| Crystal | Symmetry | System | Functional | Remark | Result |
|---|---|---|---|---|---|
| amorphous In3GaZn2O8 with an amorphous Al2O3 overlayer | - | O atom (bonded to 1 H at 1.00 Å and 2 In at 2.13 to 2.23 Å; bonded to the added H; 2.2 Å into the amorphous In3GaZn2O8 from the interface) at C on O's site with added H (charge +5; 0.7 Å into the amorphous In3GaZn2O8 from the interface) in a stack | PBEsol ΔSCF on HSE06 geometries | atoms' shifts narrowly missed their lab check; one small model of the interface; includes a wider rearrangement of the stack; an unsure alignment; atoms move off their sites | core-level O 1s binding-energy shift (relative to the mean line inside the amorphous In3GaZn2O8 without the defect) 0.89 eV; initial-state part of the O 1s shift (relative to the mean line inside the amorphous In3GaZn2O8 without the defect) 0.30 eV; final-state (screening) part of the O 1s shift (relative to the mean line inside the amorphous In3GaZn2O8 without the defect) 0.59 eV |
| zinc-blende InP | F-43m | C on P's site next to O on P's site, charge 0, atom: O with 3 In at 2.21 Å, part of the defect | HSE06 ΔSCF on r²SCAN geometries | such values missed their lab check; one k-point can split like atoms by about 0.3 eV | core-level O 1s binding-energy shift (relative to O on P's site at charge +1) -0.68 eV |
| amorphous HfO2 on amorphous Al2O3 | - | O atom (bonded to 3 Al at 1.75 to 1.95 Å; 2.4 Å from the defect's centre; 4.5 Å into the amorphous Al2O3 from the other interface) at interstitial H (charge -1; 4.7 Å into the amorphous Al2O3 from the interface) in a stack | r²SCAN ΔSCF on HSE06 geometries | atoms' shifts narrowly missed their lab check; one small model of the interface | core-level O 1s binding-energy shift (relative to the mean line inside the amorphous Al2O3 without the defect) -0.73 eV |
| a-SiO2 with OH coverage of 4.1 nm⁻² | - | O atom (in C12H28HfO4; bonded to C and Hf; O-C 1.41 Å, O-Hf 1.94 Å) of reacted Hf(OiPr)4 (split into C9H21HfO3 (on O) and C3H7O (on Si)), at a coverage of 0.34/nm² | HSE06 ΔSCF on r²SCAN+rVV10 geometries | not checked against measurements; one small patch, and a learned potential made the glass; the surface is metastable, as it has a lower form; other products may be lower | core-level O 1s binding-energy shift (relative to O bonded to C and Hf in gaseous Hf(OiPr)4) -0.70 eV |
| amorphous oxide with a metal composition of In:Ga:Zn = 3:2:1 | - | O atom (of a hydroxyl; neighbours In at 2.21 Å (which has 6 O), In at 2.22 Å (5 O), In at 2.55 Å (4 O); H at 0.969 Å; 0.97 Å from the defect) at interstitial H (charge -1; as a hydroxyl; nearest metals In at 2.6 Å, Ga at 2.6 Å, In at 2.6 Å, In at 2.6 Å and Ga at 2.9 Å) | r²SCAN ΔSCF | a learned potential made the glass; it may ionize in a larger cell; metals trap two of the electrons, and in HSE06 such forms are almost never as stable as charge +1; without the cell's charged background, about 0.2 eV higher per unit of positive charge | core-level O 1s binding-energy shift (relative to its element's mean in the defect-free film) 0.92 eV |
| amorphous Ga-Zn-O with Ga:Zn = 1:5 | - | hydroxyl's O at an O vacancy holding two H (charge +2) | HSE06 ΔSCF on r²SCAN geometries | a learned potential made the glass; without the cell's charged background, about 0.2 eV higher per unit of positive charge; some sites include a lasting rearrangement of the glass | core-level O 1s binding-energy shift (relative to its element's mean in the defect-free film, mean over 7 sites) 1.69 eV; core-level O 1s binding-energy shift (relative to its element's mean in the defect-free film, lowest of 7 sites) 1.12 eV; core-level O 1s binding-energy shift (relative to its element's mean in the defect-free film, highest of 7 sites) 2.19 eV |
| amorphous Ga-Zn oxide (Ga:Zn = 2:1) | - | O atom (neighbours Ga at 1.83 Å (which has 4 O), Ga at 1.84 Å (4 O), Zn at 1.94 Å (4 O); 2.25 Å from the defect) at an O vacancy (charge 0; the missing O was bonded to 2 Ga and 1 Zn; nearest metals Ga at 1.4 Å, Ga at 1.7 Å, Zn at 2.3 Å, Ga at 3.1 Å and Ga at 3.1 Å) | r²SCAN ΔSCF | not checked against measurements; a learned potential made the glass | core-level O 1s binding-energy shift (relative to its element's mean in the defect-free film) 0.31 eV |
| HfO2/SiO2 gate stack on Si(001) | - | O atom (bonded to 3 Hf at 2.03 to 2.16 Å; 2.5 Å from the defect's centre; 3.4 Å into the amorphous HfO2 from the SiO2/HfO2 interface nearest the channel's upper face) at an O vacancy (charge 0; 2.7 Å into the amorphous HfO2 from the SiO2/HfO2 interface nearest the channel's upper face) in a stack | HSE06 ΔSCF | atoms' shifts narrowly missed their lab check; one small model of the interface; includes this model's interface dipole | core-level O 1s binding-energy shift (relative to the mean line inside the amorphous SiO2 on the channel's upper face without the defect) -1.59 eV |
| amorphous In-Ga-O with In:Ga = 2:1 | - | O atom (neighbours Ga at 2.00 Å (which has 5 O), In at 2.03 Å (5 O), In at 2.22 Å (6 O); 2.71 Å from the defect) at an O vacancy (charge 0; the missing O was bonded to 2 In and 1 Ga; nearest metals In at 1.7 Å, Ga at 1.9 Å, In at 2.4 Å, In at 3.4 Å and In at 3.4 Å) | HSE06 ΔSCF on r²SCAN geometries | not checked against measurements; a learned potential made the glass; it may ionize in a larger cell | core-level O 1s binding-energy shift (relative to its element's mean in the defect-free film) -0.53 eV |
| amorphous In-Ga-O with In:Ga = 1:1 | - | O atom (of a hydroxyl; neighbours In at 2.17 Å (which has 6 O), In at 2.40 Å (5 O), In at 2.47 Å (6 O); H at 0.972 Å; 0.97 Å from the defect) at an O vacancy holding two H (charge +2; as one H on metal and a hydroxyl; the missing O was bonded to 2 In and 1 Ga; nearest metals Ga at 1.8 Å, In at 2.3 Å, In at 2.9 Å, In at 3.7 Å and Ga at 3.7 Å) | r²SCAN ΔSCF | a learned potential made the glass; without the cell's charged background, about 0.2 eV higher per unit of positive charge | core-level O 1s binding-energy shift (relative to its element's mean in the defect-free film) 1.18 eV |
| amorphous InGaZnO4 with an amorphous HfO2 overlayer | - | O atom (bonded to 3 Ga at 1.88 to 2.00 Å; 2.9 Å from the defect's centre; 4.8 Å into the amorphous InGaZnO4 from the other interface) at an O vacancy (charge 0; 6.5 Å into the amorphous InGaZnO4 from the interface) in a stack | PBEsol ΔSCF on HSE06 geometries | atoms' shifts narrowly missed their lab check; one small model of the interface | core-level O 1s binding-energy shift (relative to the mean line inside the amorphous InGaZnO4 without the defect) 0.65 eV; initial-state part of the O 1s shift (relative to the mean line inside the amorphous InGaZnO4 without the defect) 0.69 eV; final-state (screening) part of the O 1s shift (relative to the mean line inside the amorphous InGaZnO4 without the defect) -0.04 eV |
| hafnon (hafnium orthosilicate) | - | H(i)–P(Si) pair, charge 0, atom: O with 1 P at 1.63 Å and 2 Hf at 2.12 to 2.17 Å, 1.6 Å from the defect | HSE06 ΔSCF on r²SCAN geometries | such values missed their lab check | core-level O 1s binding-energy shift (relative to the perfect crystal) 0.13 eV |
| amorphous Al2O3 between W(110) electrodes with 6.2 more O per nm² | - | O atom (bonded to 3 Al at 1.78 to 1.92 Å; 2.5 Å from the defect's centre; 3.7 Å into the amorphous Al2O3 from the electrode's outer plane) at an O vacancy (1.4 Å outside the electrode's outer plane) in a stack | PBEsol ΔSCF on r²SCAN geometries | atoms' shifts narrowly missed their lab check; one small model of the interface; the stack has a lower, rebuilt form | core-level O 1s binding-energy shift (relative to the same atom without the defect) -0.21 eV; initial-state part of the O 1s shift (relative to the same atom without the defect) -0.03 eV; final-state (screening) part of the O 1s shift (relative to the same atom without the defect) -0.18 eV |
| amorphous oxide with a metal composition of In:Ga:Zn = 1:2:1 | - | O atom (of a hydroxyl; neighbours Ga at 1.89 Å (which has 5 O), Zn at 2.00 Å (4 O); H at 0.976 Å; 0.98 Å from the defect) at interstitial H (charge +1; as a hydroxyl; nearest metals Ga at 2.4 Å, Zn at 2.6 Å, Ga at 2.7 Å, Ga at 3.3 Å and In at 3.4 Å) | HSE06 ΔSCF on r²SCAN geometries | a learned potential made the glass; without the cell's charged background, about 0.2 eV higher per unit of positive charge | core-level O 1s binding-energy shift (relative to its element's mean in the defect-free film) 2.02 eV |
| bare Si0.5Ge0.5(100), with buckled dimers (p(2×2)) | - | O atom (bonded to H and O, and to Si of the surface) of intact adsorbed H2O2, coverage 0.82 per nm² | HSE06 ΔSCF on r²SCAN+rVV10 geometries | not checked against measurements; one random arrangement of the alloy; at best metastable, as a reacted form is lower; less sure, as electrons probably drifted into a level that the hole pulls down | core-level O 1s binding-energy shift (relative to O bonded to H and O in gaseous H2O2) -1.25 eV |
| amorphous oxide with a metal composition of In:Ga:Zn = 3:1:1 | - | O atom (of a hydroxyl; neighbours Ga at 1.99 Å (which has 6 O), In at 2.21 Å (5 O), In at 2.51 Å (6 O); H at 0.982 Å; 0.98 Å from the defect) at interstitial H (charge +1; as a hydroxyl; nearest metals Ga at 2.4 Å, In at 2.6 Å, In at 2.7 Å, Zn at 2.8 Å and In at 3.0 Å) | LAK ΔSCF on r²SCAN geometries | a learned potential made the glass; without the cell's charged background, about 0.2 eV higher per unit of positive charge | core-level O 1s binding-energy shift (relative to its element's mean in the defect-free film) 1.79 eV |
| amorphous Ga-Zn-O with Ga:Zn = 5:1 | - | O atom (neighbours Ga at 1.88 Å (which has 4 O), Ga at 1.94 Å (3 O), Ga at 1.94 Å (5 O), Zn at 2.47 Å (5 O); 2.66 Å from the defect) at interstitial H (charge -1; as H on metal; nearest metals Ga at 1.5 Å, Zn at 2.1 Å, Ga at 2.5 Å, Ga at 2.8 Å and Ga at 2.9 Å) | LAK ΔSCF on r²SCAN geometries | not checked against measurements; a learned potential made the glass; usually not the lowest form at this charge; without the cell's charged background, about 0.2 eV higher per unit of positive charge | core-level O 1s binding-energy shift (relative to its element's mean in the defect-free film) 0.22 eV |
| amorphous In-Zn oxide (In:Zn = 1:5) | - | O atom (neighbours Zn at 1.91 Å (which has 4 O), Zn at 1.94 Å (4 O), Zn at 2.00 Å (4 O), Zn at 2.01 Å (3 O); 2.55 Å from the defect) at interstitial H (charge -1; as H on metal; nearest metals Zn at 1.7 Å, Zn at 1.8 Å, Zn at 2.2 Å, Zn at 2.7 Å and Zn at 2.7 Å) | HSE06 ΔSCF on r²SCAN geometries | not checked against measurements; a learned potential made the glass; usually not the lowest form at this charge; without the cell's charged background, about 0.2 eV higher per unit of positive charge | core-level O 1s binding-energy shift (relative to its element's mean in the defect-free film) 0.10 eV |
| W(001)/o-Hf0.5Zr0.5O2/W(001) capacitor with an excess of 6.0 O/nm² | - | O atom (bonded to 2 Zr at 2.11 to 2.18 Å and 1 W at 2.11 Å; 1.8 Å from the defect's centre; 2.0 Å into the orthorhombic Hf0.5Zr0.5O2 from the electrode's outer plane that the polarization points towards) at an O vacancy (2.1 Å into the orthorhombic Hf0.5Zr0.5O2 from the electrode's outer plane that the polarization points towards) in a stack | PBEsol ΔSCF on r²SCAN geometries | atoms' shifts narrowly missed their lab check; one small model of the interface; the stack has a lower, rebuilt form; the shift's zero is unsure by a few tenths of an eV | core-level O 1s binding-energy shift (relative to the mean line 3 to 5.5 Å from the metal in the orthorhombic Hf0.5Zr0.5O2 without the defect) -0.33 eV; initial-state part of the O 1s shift (relative to the mean line 3 to 5.5 Å from the metal in the orthorhombic Hf0.5Zr0.5O2 without the defect) 0.36 eV; final-state (screening) part of the O 1s shift (relative to the mean line 3 to 5.5 Å from the metal in the orthorhombic Hf0.5Zr0.5O2 without the defect) -0.69 eV |
| amorphous oxide with a metal composition of In:Ga:Zn = 2:1:3 | - | O atom (neighbours Ga at 1.89 Å (which has 4 O), Zn at 2.07 Å (5 O), Zn at 2.09 Å (4 O), In at 2.20 Å (6 O)), melt-quench model no. 5, without defects | r²SCAN ΔSCF | not checked against measurements; a learned potential made the glass | core-level O 1s binding-energy shift (relative to its element's mean in the defect-free film) -0.13 eV |
| bare diamond(100), with symmetric dimers (2×1) | - | O atom (bonded to Mo) of intact adsorbed MoO2Cl2, coverage 0.99 per nm² | PBEsol ΔSCF on r²SCAN+rVV10 geometries | not checked against measurements; partly dissociated, with a bond stretched by over 18%; less sure, as electrons probably drifted into a level that the hole pulls down | core-level O 1s binding-energy shift (relative to O bonded to Mo in gaseous MoO2Cl2) -1.85 eV |
| HfO2/Si(001) interface | - | O atom (bonded to 3 Hf at 2.01 to 2.25 Å; 0.4 Å from the defect's centre; 5.1 Å into the amorphous HfO2 from the interface) at an O vacancy (charge +2; 5.3 Å into the amorphous HfO2 from the interface) in a stack | HSE06 ΔSCF | atoms' shifts narrowly missed their lab check; one small model of the interface; includes a wider rearrangement of the stack; atoms move off their sites; the defect has rebonded away from its first site; not converged with the cell's size | core-level O 1s binding-energy shift (relative to the mean line inside the amorphous HfO2 without the defect) 0.48 eV |
| amorphous oxide with a metal composition of In:Ga:Zn = 1:4:1 | - | O atom (neighbours Ga at 1.90 Å (which has 5 O), Zn at 1.99 Å (3 O), In at 2.20 Å (5 O), In at 2.22 Å (5 O); 2.56 Å from the defect) at interstitial H (charge -1; as H on metal; nearest metals Zn at 1.8 Å, In at 1.9 Å, Ga at 2.9 Å, Zn at 2.9 Å and In at 3.1 Å) | LAK ΔSCF on r²SCAN geometries | not checked against measurements; a learned potential made the glass; usually not the lowest form at this charge; without the cell's charged background, about 0.2 eV higher per unit of positive charge | core-level O 1s binding-energy shift (relative to its element's mean in the defect-free film) -0.71 eV |
| dicopper oxide (Cu2O) | No. 224 | H(i)–Zn(Cu) pair, charge 0, atom: O with 3 Cu at 1.82 to 1.92 Å and 1 Zn at 1.95 Å, 1.9 Å from the defect | PBEsol ΔSCF on r²SCAN geometries | such values missed their lab check | core-level O 1s binding-energy shift (relative to the perfect crystal) -0.47 eV |